Computed values

Task: estimate the revTPSS result for Cu₆GaBi in Pmm2, No. 25.
Answer: density of states within about 0.2 eV of the Fermi energy 0.288 states/eV per atom

Task: estimate the vdW-DF-cx result for chromium diselenide (CrSe₂) in P3̄m1, No. 164.
Answer: density of states within about 0.2 eV of the Fermi energy 0.565 states/eV per atom, Fermi velocity averaged over the Fermi surface 3.826 10⁵ m/s, spin polarisation of the electronic states near the Fermi level 69.16 % and maximum site-projected spin moment 2.476 μ_B

Q: What does GGA-PBE give for VMoSe₄ in P6̄m2, No. 187?
A: The density of states within about 0.2 eV of the Fermi energy is 0.210 states/eV per atom, the spin polarisation of the electronic states near the Fermi level is -35.37 % and the maximum site-projected spin moment is 1.126 μ_B.

Task: estimate the GGA-PBE result for AgInOSe in I2₁2₁2₁, No. 24 (remark: doubtful).
Answer: density of states within about 0.2 eV of the Fermi energy 0.047 states/eV per atom

Task: estimate the revPBE result for TiAgAl₂ in P4/mmm, No. 123 (P = 3 GPa).
Answer: density of states within about 0.2 eV of the Fermi energy 0.485 states/eV per atom and Fermi velocity averaged over the Fermi surface 4.555 10⁵ m/s

Task: estimate the r²SCAN result for La2AgInSb4 in P-4m2 (at 6 GPa).
Answer: density of states within about 0.2 eV of the Fermi energy 0.438 states/eV per atom

Task: estimate the GGA-PBEsol result for Hg₃Sb₂ in Pn3̄m, No. 224.
Answer: density of states within about 0.2 eV of the Fermi energy 0.368 states/eV per atom

Q: What does LDA give for NbMoNi₄Al₂ in P4/mmm, No. 123 (applied [001]–[100] shear of +4.5%)?
A: The density of states within about 0.2 eV of the Fermi energy is 0.619 states/eV per atom.

Task: estimate the r²SCAN result for orthorhombic platinum silicide (applied [001]–[100] shear of +1.5%).
Answer: density of states within about 0.2 eV of the Fermi energy 0.220 states/eV per atom

Task: estimate the LDA result for fcc iridium in Fm3̄m, No. 225.
Answer: density of states within about 0.2 eV of the Fermi energy 0.879 states/eV per atom, Fermi velocity averaged over the Fermi surface 8.157 10⁵ m/s, G_H 248.7 GPa, VRH Young's modulus 619.7 GPa, stiffness matrix element C11 667.1 GPa and stiffness matrix element C12 276.4 GPa
When Ir (Fm-3m) is measured, the shear modulus is 208.88 GPa (A1 (fcc)), the Young's modulus is 517 GPa (fcc, 293 K, static), the C11 is 599.47 GPa (single crystal, 298 K) and the C12 is 249 GPa (fcc).

Task: estimate the rev-vdW-DF2 result for ordered In₀.₅Ga₀.₅O in R3m, No. 160.
Answer: density of states within about 0.2 eV of the Fermi energy 0.124 states/eV per atom

Task: estimate the GGA-PBEsol result for Pb₂FeBiO₆ in Fm3̄m, No. 225 (P = 7.5 GPa) (remark: not the ground state).
Answer: density of states within about 0.2 eV of the Fermi energy 0.275 states/eV per atom, spin polarisation of the electronic states near the Fermi level -78.01 % and maximum site-projected spin moment 2.260 μ_B

Task: estimate the AM05 result for CsCl-type cobalt aluminide.
Answer: density of states within about 0.2 eV of the Fermi energy 0.416 states/eV per atom and Fermi velocity averaged over the Fermi surface 3.272 10⁵ m/s

Q: What does GGA-PBE give for Co₂NiSi₆ in I4/mmm, No. 139 ((001) in-plane biaxial strain of +2%, no out-of-plane cell relaxation)?
A: The density of states within about 0.2 eV of the Fermi energy is 0.269 states/eV per atom.

Task: estimate the GGA-PBE result for NiAgSi₄ in P4/mmm, No. 123 (-2% equibiaxial strain in (001)).
Answer: density of states within about 0.2 eV of the Fermi energy 0.382 states/eV per atom

Q: What does GGA-PBEsol give for Hf₄CN₃ in Cmmm, No. 65?
A: The density of states within about 0.2 eV of the Fermi energy is 0.244 states/eV per atom.

Q: What does GGA-PBEsol give for TaSiC2 in R3m?
A: The density of states within about 0.2 eV of the Fermi energy is 0.386 states/eV per atom and the Fermi velocity averaged over the Fermi surface is 3.735 10⁵ m/s.

Q: What does SCAN give for ordered PbSi₀.₅Ge₁.₅ in Cm, No. 8?
A: The density of states within about 0.2 eV of the Fermi energy is 0.098 states/eV per atom.

Task: estimate the PBE+D3(BJ) result for V2S2SeTe in P3m1 (on the lattice of Mo2S2SeTe).
Answer: density of states within about 0.2 eV of the Fermi energy 0.579 states/eV per atom, spin polarisation of the electronic states near the Fermi level -53.06 % and maximum site-projected spin moment 0.874 μ_B

Q: What does r²SCAN give for NbCoCu in Imma, No. 74?
A: The density of states within about 0.2 eV of the Fermi energy is 0.929 states/eV per atom, the spin polarisation of the electronic states near the Fermi level is 0.68 % and the maximum site-projected spin moment is 1.694 μ_B.

Q: What does r2SCAN+rVV10 give for TiMoGe₂Si₂ in C2, No. 5 (+1.2% equibiaxial strain in (100))?
A: The density of states within about 0.2 eV of the Fermi energy is 0.396 states/eV per atom.

Task: estimate the MS2 result for Si7C in Amm2 (-3.6% biaxial strain in the (001) plane, other dimensions held).
Answer: density of states within about 0.2 eV of the Fermi energy 0.058 states/eV per atom

Q: What does GGA-PBE give for beta-tin-type InSb in I-4m2?
A: The density of states within about 0.2 eV of the Fermi energy is 0.405 states/eV per atom and the Fermi velocity averaged over the Fermi surface is 12.01 10⁵ m/s.

Task: estimate the r²SCAN result for Al₂Cu in P3̄m1, No. 164 (+2% equibiaxial strain in (0001)).
Answer: density of states within about 0.2 eV of the Fermi energy 0.222 states/eV per atom and mean biaxial stress (tension positive) 4.022 GPa

Task: estimate the GGA-PBEsol result for HfTiN2 in P4/mmm (+3% biaxial strain in the (001) plane).
Answer: density of states within about 0.2 eV of the Fermi energy 0.421 states/eV per atom, Fermi velocity averaged over the Fermi surface 7.200 10⁵ m/s and mean biaxial stress (tension positive) 16.99 GPa

Q: What does LDA give for Nb₂WMo₂ in R3̄m, No. 166?
A: The density of states within about 0.2 eV of the Fermi energy is 0.539 states/eV per atom.

Task: estimate the GGA-PBE result for TiNbAlC in P6̄m2, No. 187 (+1% equibiaxial strain in (0001)).
Answer: density of states within about 0.2 eV of the Fermi energy 0.356 states/eV per atom

Q: What does r2SCAN+rVV10 give for MoReSe₄ in P6̄m2, No. 187 (keeping the MoReS₄ lattice)?
A: The density of states within about 0.2 eV of the Fermi energy is 0.436 states/eV per atom.

Task: estimate the GGA-PBEsol result for W₃Mn₃B₄ in Amm2, No. 38.
Answer: density of states within about 0.2 eV of the Fermi energy 0.557 states/eV per atom, spin polarisation of the electronic states near the Fermi level 14.35 % and maximum site-projected spin moment 1.842 μ_B

Task: estimate the GGA-PBEsol result for B2 AuZn in Pm-3m (+2% biaxial strain in the (001) plane, other dimensions held).
Answer: density of states within about 0.2 eV of the Fermi energy 0.243 states/eV per atom, Fermi velocity averaged over the Fermi surface 14.49 10⁵ m/s, energy difference ΔE with respect to the unstrained lattice 8.899 meV atom⁻¹ and mean biaxial stress (tension positive) 4.889 GPa

Q: What does PBEsol+D3(BJ) give for InBAs₂ in P4̄m2, No. 115 (+4.5% equibiaxial strain in (001))?
A: The density of states within about 0.2 eV of the Fermi energy is 0.041 states/eV per atom, the energy difference ΔE with respect to the unstrained lattice is 29.67 meV atom⁻¹ and the mean biaxial stress (tension positive) is 5.184 GPa.

Q: What does GGA-PBE give for TaRuRhCo in Pmmm, No. 47 (+1.5% axial strain in the [010] direction)?
A: The density of states within about 0.2 eV of the Fermi energy is 0.901 states/eV per atom and the Fermi velocity averaged over the Fermi surface is 3.796 10⁵ m/s.